DFT results

Formula  Space group  Case  Functional  Result
tetragonal Pd₃As  I4̄, no. 82  -  r2SCAN  average Bader volume per Pd atom 15.8 Å^3; average Bader volume per As atom 13.8 Å^3
monoclinic Pb₂KIO₆  P2₁/c, no. 14  -  r2SCAN  ΔE(VB1–VB2) 0.00 eV
rhombohedral Mn₂AgNaBr₆  R3, no. 146  -  r2SCAN+U+rVV10  enthalpy of formation -1.16 eV/atom
tetragonal NiCu₂AsS₄  I4̄2m, no. 121  -  r2SCAN  nearest-neighbour bond length d(Ni–S) 2.23 Å; nearest-neighbour bond length d(Cu–S) 2.28 Å; nearest-neighbour bond length d(As–S) 2.30 Å
Sr3Pm2PuN6  C2/m  -  r2SCAN  Pu spin moment magnitude (with SOC, without 4f moments) 2.28 μ_B; N spin moment magnitude (with SOC, without 4f moments) 0.11 μ_B; total spin magnetization (SOC included, 4f moments excluded) 1.89 μB per formula unit
tetragonal V₅Sb₄  I4/m, no. 87  -  r2SCAN  enthalpy of formation -0.21 eV/atom
tetragonal Ga₅AgMg₄  P4/mmm, no. 123  -  r2SCAN  nearest-neighbour bond length d(Ag–Ga) 2.86 Å; nearest-neighbour bond length d(Mg–Ga) 2.94 Å
cubic HfFe₂Sb  Fm3̄m, no. 225  121Sb Mössbauer spectrum  r2SCAN  antimony isomer shift referenced to InSb 4.08 mm/s; Sb quadrupole coupling constant 0.85 mm/s; principal EFG component Vzz at the Sb site -1.93 ×10²¹ V/m²; EFG asymmetry parameter η at the Sb site 0.00
orthorhombic PtRuLa₃  Pnma, no. 62  -  r2SCAN  plasma frequency 2.55 eV; RMS Fermi velocity 3.13 ×10⁵ m/s; figure of merit ρ0λ 25.3 ×10⁻¹⁶ Ω m²; lowest free-carrier plasma energy 2.15 eV; ωp,max 3.08 eV; resistivity–mean free path product along the best axis 17.9 ×10⁻¹⁶ Ω m²
tetragonal In₄Pd₃RhSr₂  P4̄m2, no. 115  -  r2SCAN  nearest-neighbour bond length d(Pd–In) 2.66 Å; nearest-neighbour bond length d(Rh–In) 2.66 Å; nearest-neighbour bond length d(Sr–Rh) 3.47 Å
trigonal PtRh₂Ba₆  P3̄1m, no. 162  -  r2SCAN  Fermi-level DOS including spin-orbit effects 0.53 per eV per atom
monoclinic PaSr₂Tl₃S₆  C2/m, no. 12  -  r2SCAN+rVV10  electron effective mass 27.00 mₑ
SnSb2Se5  P1  -  r2SCAN+rVV10  C44 13.3 GPa; C55 4.2 GPa; C66 2.7 GPa; C14 -2.1 GPa; C15 4.0 GPa; C16 -1.1 GPa
monoclinic Pt₆RhTi₂  C2/m, no. 12  -  r2SCAN  lightness (L*) 83; CIELAB a* 0.00; colour coordinate b* -1; colour coordinate C* (CIELAB) 1
orthorhombic In₅Ba₂As₅  Pnma, no. 62  -  r2SCAN+rVV10  nearest-neighbour bond length d(In–As) 2.67 Å; nearest-neighbour bond length d(Ba–As) 3.31 Å
hexagonal Hf₃ZnN₂  P6₃/mmc, no. 194  -  r2SCAN  average interband ε₂ between 800 and 2500 nm 39